{"formula": "bare Ru(0001)", "case": "reaction Hf(NMe2)4 → Hf(NMe2)3* + NMe2* (Hf(NMe2)4 = tetrakis(dimethylamido)hafnium) at a full inhibitor layer of pivalic acid (bound by tBuCOOH → C5H9O2* + ½ H2; 3.8 per nm²), 1.57 nm² cell, gas at 10 Pa", "xc": "transition-state theory on optB88-vdW//r2SCAN+rVV10", "remark": "not checked against measurements; from a constrained structure, not a true saddle; with estimated vibrations", "log10 of the rate constant from the adsorbed state in s⁻¹ at 250 °C": -41.1}
{"formula": "a-HfO2 with a surface OH coverage of 6.7 per nm²", "case": "reaction Hf(NMe2)4 → HfC8H24N4(H)* (in which the surface's O-H bond parts, with what it took from the surface in brackets; Hf(NMe2)4 = tetrakis(dimethylamido)hafnium), 10 Pa gas pressure, 1.19 nm² cell", "xc": "transition-state theory on rev-vdW-DF2//r2SCAN+rVV10", "remark": "this method missed its lab check on sticking probabilities; from a constrained structure, not a true saddle; includes a rearrangement of the surface; one patch of a glass that a learned potential made; with estimated vibrations", "log10 of the rate constant from the adsorbed state in s⁻¹ at 250 °C": 12.3}
{"formula": "amorphous Al2O3 with 7.2 OH per nm²", "case": "reaction [C4H10O3Si]H* + MoO2Cl2 → [C4H10O3Si]MoO2Cl* + HCl at a full inhibitor layer of butyltrihydroxysilane (bound by Si(nBu)(OH)3 + OH* → SiC4H11O3* + H2O; 3.6 per nm²), less one molecule per cell,, 1.11 nm² cell, gas at 10 Pa", "xc": "transition-state theory on rev-vdW-DF2//r2SCAN+rVV10", "remark": "not checked against measurements; an unconfirmed saddle; one patch of a glass that a learned potential made; the reference layer relaxed to a lower form; the slab has a lower form; with estimated vibrations", "log10 of the rate constant from the adsorbed state in s⁻¹ at 400 °C": 5.1}
{"formula": "amorphous SiO2 with 4.1 OH per nm²", "case": "reaction O-[C4H12NSi]* + Ru(acac)3 → O-Ru(acac)2* + [C4H12NSi]acac (Ru(acac)3 = tris(acetylacetonato)ruthenium) at a full inhibitor layer of bis(dimethylamino)dimethylsilane (bound by SiMe2(NMe2)2 + H* → SiC4H12N* + C2H7N; 2.1 per nm²), less one molecule per cell,, 1.45 nm² cell, gas at 10 Pa", "xc": "transition-state theory on HSE06-D3(BJ)//r2SCAN+rVV10", "remark": "not checked against measurements; one patch of a glass that a learned potential made; the reference layer relaxed to a lower form; the slab has a lower form; with estimated vibrations", "log10 of the rate constant from the adsorbed state in s⁻¹ at 250 °C": -25.2}
{"formula": "bare tungsten(110)", "case": "reaction SiMe3(NHSiMe3) → hmds* + H* (by N-H scission; SiMe3(NHSiMe3) = hexamethyldisilazane), 10 Pa gas pressure, 1.13 nm² cell", "xc": "transition-state theory on rev-vdW-DF2//r2SCAN+rVV10", "remark": "this method missed its lab check on sticking probabilities; with estimated vibrations", "log10 of the rate constant from the adsorbed state in s⁻¹ at 250 °C": 7.1}
{"formula": "a-Ta2O5 with a surface OH coverage of 4.7 per nm²", "case": "reaction O-[C5H13O2Si]* + MoO2Cl2 → O-MoOCl2(O[C5H13O2Si])* at a full inhibitor layer of trimethoxy(propyl)silane (bound by Si(nPr)(OMe)3 + H* → SiC5H13O2* + CH4O; 1.6 per nm²), 10 Pa gas pressure, 1.27 nm² cell", "xc": "transition-state theory on ωB97M-V//r2SCAN+rVV10", "remark": "not checked against measurements; one patch of a glass that a learned potential made; the slab has a lower form; with estimated vibrations", "log10 of the rate constant from the adsorbed state in s⁻¹ at 400 °C": 1.1}
{"formula": "bare TiN(100)", "case": "reaction Hf(MeCp)2Me(OMe) → C14H19HfO* + H* (by C-H scission, with the H going to the surface's N; Hf(MeCp)2Me(OMe) = methoxo(methyl)bis(methylcyclopentadienyl)hafnium), 1.16 nm² cell, gas at 10 Pa", "xc": "transition-state theory on optB88-vdW//r2SCAN+rVV10", "remark": "r2SCAN+rVV10 missed its lab check on sticking probabilities; with estimated vibrations", "log10 of the rate constant from the adsorbed state in s⁻¹ at 250 °C": 2.4}
{"formula": "Si(100)-(2×1), with one H on each dimer atom", "case": "reaction Mo(NMe2)4 → Mo(NMe2)3* + NMe2* (opening one of the surface's Si-Si bonds; Mo(NMe2)4 = tetrakis(dimethylamido)molybdenum), 1.18 nm² cell, gas at 10 Pa", "xc": "transition-state theory on rev-vdW-DF2//r2SCAN+rVV10", "remark": "this method missed its lab check on sticking probabilities; a higher saddle may lie on the way; a structure isn't fully relaxed; an electron probably moves on adsorption; an unconfirmed saddle; with estimated vibrations", "log10 of the rate constant from the adsorbed state in s⁻¹ at 250 °C": 3.1}
{"formula": "Cu2O(100) with a bridging OH density of 5.6 nm⁻², as a model of the native oxide on Cu", "case": "reaction [C6H6N]* + Ru(EtCp)2 → EtCp* + [C6H6N]Ru(EtCp) (Ru(EtCp)2 = bis(ethylcyclopentadienyl)ruthenium) at a full inhibitor layer of aniline (bound by aniline + OH* → C6H6N* + H2O; 4.2 per nm²), less one molecule per cell,, 10 Pa gas pressure, 1.43 nm² cell", "xc": "transition-state theory on rev-vdW-DF2//r2SCAN+rVV10", "remark": "not checked against measurements; a surface atom is drawn up, over an unknown barrier; from a constrained structure, not a true saddle; with estimated vibrations", "log10 of the rate constant from the adsorbed state in s⁻¹ at 250 °C": -34.0}
{"formula": "amorphous WO3 with 4.1 OH per nm² (a model of tungsten's native oxide)", "case": "reaction O-H* + MoO2Cl2 → O-MoOCl2(OH)*, 1.46 nm² cell, gas at 10 Pa", "xc": "transition-state theory on ωB97M-V//r2SCAN+rVV10", "remark": "r2SCAN+rVV10 missed its lab check on sticking probabilities; one patch of a glass that a learned potential made; with estimated vibrations", "log10 of the rate constant from the adsorbed state in s⁻¹ at 250 °C": 7.6}
{"formula": "β-Si3N4(0001) with 6.0 OH/nm² and 6.0 NH/nm²", "case": "reaction AcOH → OAc* + H* (by O-H scission, opening one of the surface's Si-N bonds; AcOH = acetic acid), 10 Pa gas pressure, 1.50 nm² cell", "xc": "transition-state theory on rev-vdW-DF2//r2SCAN+rVV10", "remark": "this method missed its lab check on sticking probabilities; a higher saddle may lie on the way; a lower path may exist; the slab has a lower form; with estimated vibrations", "log10 of the rate constant from the adsorbed state in s⁻¹ at 250 °C": -4.9}
{"formula": "a-TiO2 with a surface OH coverage of 4.1 per nm²", "case": "reaction TiCl4 → TiCl3* + Cl*, 10 Pa gas pressure, 1.46 nm² cell", "xc": "transition-state theory on HSE06-D3(BJ)//r2SCAN+rVV10", "remark": "r2SCAN+rVV10 missed its lab check on sticking probabilities; one patch of a glass that a learned potential made; the adsorbed molecule has a nearly broken bond; with estimated vibrations", "log10 of the rate constant from the adsorbed state in s⁻¹ at 250 °C": 7.1}
{"formula": "non-crystalline RuO2 skin on Ru(0001) carrying 3.8 OH groups per nm² (native oxide of ruthenium, modelled)", "case": "reaction Ru(tmm)(CO)3 → Ru(CO)3* + tmm* (Ru(tmm)(CO)3 = tricarbonyl(trimethylenemethane)ruthenium), 10 Pa gas pressure, 1.57 nm² cell", "xc": "transition-state theory on rev-vdW-DF2//r2SCAN+rVV10", "remark": "this method missed its lab check on sticking probabilities; includes a change of the surface's moments; its electronic state is in doubt; one patch of a glass that a learned potential made; the adsorbed molecule has a nearly broken bond; with estimated vibrations", "log10 of the rate constant from the adsorbed state in s⁻¹ at 250 °C": -2.1}
{"formula": "amorphous Si2N2O with surface coverages of 1.7 nm⁻² for NH2, 3.4 nm⁻² for OH and 3.4 nm⁻² for NH", "case": "reaction N-H* + AsH3 → N-AsH2* + H2, 10 Pa gas pressure, 1.18 nm² cell", "xc": "transition-state theory on HSE06-D3(BJ)//r2SCAN+rVV10", "remark": "r2SCAN+rVV10 missed its lab check on sticking probabilities; its edge-sharing tetrahedra may be unusually reactive; one patch of a glass that a learned potential made; the slab has a lower form; with estimated vibrations", "log10 of the rate constant from the adsorbed state in s⁻¹ at 250 °C": -10.2}
{"formula": "Co(0001), with a full layer of H in fcc hollows", "case": "reaction SiMe3(NMe2) → SiMe3* + NMe2* (with further changes of bonds; SiMe3(NMe2) = (dimethylamino)trimethylsilane), 0.84 nm² cell, gas at 10 Pa", "xc": "transition-state theory on optB88-vdW//r2SCAN+rVV10", "remark": "r2SCAN+rVV10 missed its lab check on sticking probabilities; another reaction may be faster; with estimated vibrations", "log10 of the rate constant from the adsorbed state in s⁻¹ at 250 °C": -11.9}